According to r2SCAN+rVV10, Tl3Sm2HoTe6 (C2/m) (remark: 4f levels left out) has an energy above hull of 1 meV/atom, a density of 7.38 g/cm³ and a formation energy with spin-orbit coupling of -1.205 eV/atom.
At the r2SCAN level, La4Pt2Ag5 (P2/m) shows an interband ε2 (0.5 eV) of 83, an interband ε2 (0.75 eV) of 45, an interband ε2 (1 eV) of 36, an interband ε2 (1.25 eV) of 23, an interband ε2 (1.5 eV) of 18 and an interband ε2 (2 eV) of 11.
At the r2SCAN level, Ac3ScP2N6 (P-3m1) shows a r2SCAN gap without the coupling of 1.36 eV.
At the r2SCAN level, SrRh4B (P6/mmm) shows an interband ε2 (3 eV) of 12 and an interband ε2 (5 eV) of 5.7.
According to HSE06, Rb2PdH4 (P42/mnm) has a theoretical least direct gap of 4.33 eV and a theoretical band gap with spin-orbit coupling of 4.29 eV.
According to r2SCAN, Y2Mn17C2 (P1) has an electrons per atom (filled shells, Y 4d) of 2.3, a band centre from the Fermi level (filled shells, Y 4d) of -2.32 eV, an electrons per atom (filled shells, Mn 3d) of 5.6, a band centre from the Fermi level (filled shells, Mn 3d) of -3.02 eV, an electrons per atom (filled shells, C 2p) of 3.6 and a band centre from the Fermi level (filled shells, C 2p) of -4.06 eV.
At the r2SCAN level, MgPd2As (Pnma) shows a bulk modulus of 115 GPa.
According to r2SCAN+U, Ba2Mn2O5 (Pbam) has a mean Bader charge (Ba) of 1.54 e, a mean Bader charge (Mn) of 1.72 e and a mean Bader charge (O) of -1.31 e.
According to r2SCAN, Sr2RhZn3Ga4 (P-4m2) has an electrons per atom (filled shells, Ga 4p) of 2.8 and a band centre from the Fermi level (filled shells, Ga 4p) of -2.60 eV.
At the HSE06 level, CsK2ZrCl8 (P2/m) shows a theoretical least direct gap of 1.61 eV.
At the r2SCAN level, SrRhF5 (P21/c) shows a nearest neighbours (Rh–F) of 1.95 Å and a nearest neighbours (Sr–F) of 2.45 Å.
According to r2SCAN+rVV10, Ag3SnCl8 (C222) has a states at the Fermi level per eV per atom of its element (Ag 4d) of 0.76, a states at the Fermi level per eV per atom of its element (Sn 5s) of 0.001, a states at the Fermi level per eV per atom of its element (Sn 5p) of 0.005 and a states at the Fermi level per eV per atom of its element (Cl 3p) of 0.34.
According to r2SCAN, Li2MnHf2Se6 (C2/m) has a nearest neighbours (Hf–Se) of 2.67 Å, a nearest neighbours (Mn–Se) of 2.69 Å and a nearest neighbours (Li–Se) of 2.73 Å.
According to r2SCAN, YbCuGe (P63/mmc) has an interband ε2 (3 eV) of 3.6 and an interband ε2 (5 eV) of 8.8.
At the r2SCAN level, Sc6Ni2Ga (Immm) shows an absorption of a small sphere in water (400 to 700 nm) of 18 μm²/μm³ and an absorption of a small sphere in water (700 to 1350 nm) of 4.9 μm²/μm³.
According to r2SCAN, CaAgZnSn2 (I-4m2) has a reflectance (450 nm) of 57 %, a reflectance (550 nm) of 49 %, a reflectance (633 nm) of 48 % and a reflectance (650 nm) of 47 %.
According to r2SCAN+rVV10, Ga2TeS2 (I41md) has an electron mass (in the ab plane) of 0.42 m_e and an electron mass (along c) of 0.44 m_e.
At the GW (G0W0@r2SCAN) level, CdI2-type vanadium(II) iodide shows a theoretical band gap of 3.2 eV.
At the r2SCAN+rVV10 level, Ca2InGaTe5 (Cmc21) shows a theoretical least direct gap of 0.85 eV and a theoretical band gap with spin-orbit coupling of 0.59 eV.
At the r2SCAN+rVV10 level, CaZn2BiSb (P3m1) shows an absorption of a small sphere in water (400 to 700 nm) of 5.2 μm²/μm³ and an absorption of a small sphere in water (700 to 1350 nm) of 0.91 μm²/μm³.
According to r2SCAN, Y2TiPt2In3 (Amm2) has a mean Bader charge (Y) of 1.66 e, a mean Bader charge (Ti) of 1.44 e, a mean Bader charge (Pt) of -1.82 e and a mean Bader charge (In) of -0.37 e.
According to r2SCAN, Sc3AuZn8 (R3m) has an absorption of a small sphere in water (400 to 700 nm) of 18 μm²/μm³ and an absorption of a small sphere in water (700 to 1350 nm) of 4.3 μm²/μm³.
According to r2SCAN+U shifted to the HSE06 gap, CsK2Fe3(P2O7)2Cl (P-1) has an onset of direct absorption at 1 per μm of 4.30 eV, a theoretical onset above band gap of 0.33 eV, an onset of direct absorption at 10 per μm of 6.26 eV, a direct absorption at 589 nm of 0.00 per μm and an efficiency of an ideal solar cell 0.5 μm thick by direct absorption of 0.0 %.
According to r2SCAN, elpasolite K2NaScF6 has a bulk over shear modulus of 1.71, a longitudinal sound speed of 5.43 km/s, a transverse sound speed of 3.11 km/s, a mean sound speed of 3.46 km/s, a Debye temperature of 417 K and a minimum lattice thermal conductivity of 1.1 W/(m K).